Computed values

At the PET-OMAD-S (machine-learned potential) level, hexagonal Pb2Mo (P6_222) shows a formation energy of 0.68 eV per atom.

At the DFT (LDA) level, trigonal SnGe5 (P3m1) (at 1.5 GPa) shows a density of states within about 0.2 eV of the Fermi level of 0.070 states/eV per atom.

At the revPBE level, orthorhombic Zr2CaSrO6 (Imm2) (at 20 GPa) shows a calculated band gap of 3.97 eV.

According to GFN1-xTB (tight binding), monoclinic W3NbS7Se (Pm) (+2% biaxial strain in the (001) plane) has a calculated band gap of 0.00 eV.

According to DFT-PBE, a 2D slab of Hf3Se5Te (+1.2% biaxial strain in its plane) has an electron affinity of 4.85 eV.

According to DFT-PBE, rhombohedral SnMgN2 (R-3m) has a volume of 15.9 Å³ per atom.

At the DFT-PBEsol level, Sn3As2 (Pn-3m) (at 1 GPa) shows a lattice constant a of 6.642 Å, a density of 5.734 g/cm³, a mean distance to the nearest neighbour of 2.876 Å, a shortest distance from Sn to its first shell of neighbours of 2.876 Å, a longest distance from Sn to its first shell of neighbours of 2.876 Å and a change in volume of -1.994 %.

At the MACE-MPA-0 (machine-learned potential) level, HfPbGeSiO8 (P2) shows a bulk modulus of 186 GPa.

At the optB86b-vdW level, Ge3Si (P3m1) (+5.4% shear strain between [1-100] and [0001]) shows a lowest optical phonon at the zone centre (negative if imaginary) of 55.26 cm⁻¹.

According to DFT-PBE, ZrSi3Ge4 (P3m1) has a formation energy of 0.15 eV per atom.

At the GFN1-xTB (tight binding) level, wurtzite BeSe (-3% biaxial strain in the (0001) plane) shows a volume of 16.2 Å³ per atom.

According to DFT (LDA), rhombohedral Sb2Te2S (R3m) has a hole mass (harmonic mean over directions) of 0.255 m_e, a shear modulus (Hill average) of 29.15 GPa, a Young's modulus (Hill average) of 72.95 GPa, an elastic constant C11 of 94.03 GPa and an elastic constant C12 of 29.55 GPa.

At the DFT (r2SCAN) level, monoclinic Sn3Si3N8 (Pm) (+2.4% biaxial strain in the (010) plane) shows a longest distance from N to its first shell of neighbours of 2.025 Å.

According to DFT-PBE, Ni2Pt2GeSi3 (Pm) (-0.8% uniaxial strain along [010]) has a volume of 14.3 Å³ per atom.

At the PET-MAD-S 1.6 (machine-learned potential) level, tetragonal InPt2YP (P4/nmm) shows a volume of 19.5 Å³ per atom.

At the PBE+D3(BJ) level, a 2D slab of BiSbSeTe2 shows an electron effective mass of 0.10 electron masses.

According to SevenNet-l3i5 (machine-learned potential), tetragonal Sn5S4Te (I4/m) has a volume of 26.3 Å³ per atom.

According to DFT-PBEsol, monoclinic NiPtCo2Si4 (Pm) (-3% biaxial strain in the (001) plane, other dimensions held) has a mean distance to the nearest neighbour of 2.239 Å, a shortest distance from Co to its first shell of neighbours of 2.181 Å and a longest distance from Co to its first shell of neighbours of 2.775 Å.

According to HSE06@PBE, a 2D slab of GaIn5S6 has a calculated band gap of 2.83 eV.

According to rev-vdW-DF2, rocksalt InN (Fm-3m) has a density of states at the Fermi level of 0.017 states/eV per atom, a shear modulus (Hill average) of 98.37 GPa, a Young's modulus (Hill average) of 245.2 GPa, an elastic constant C11 of 264.2 GPa, an elastic constant C12 of 109.6 GPa and an elastic constant C44 of 115.6 GPa.

According to PW91, trigonal SnGe9Si6 (P3m1) has a calculated band gap of 0.00 eV.

According to rev-vdW-DF2, trigonal Pb2SnCGe2 (P3m1) has a formation energy of 0.71 eV per atom.

At the DFT-PBE level, tetragonal AlGa2Sc2N5 (I-4m2) shows a formation energy of -1.08 eV per atom.

According to MACE-MPA-0 (machine-learned potential), Ti3V2Ge3 (P63/mcm) (+0.8% uniaxial strain along [0001]) has an energy relative to the unstrained cell of 0.905 meV/atom and a uniaxial stress, positive in tension of 2.381 GPa.